Computed values

crystal	symmetry	theory	lowest zone-center optical phonon frequency (negative if imaginary) [cm^-1]
tetragonal BaMgAu2Sn	I-4m2	r²SCAN	54.12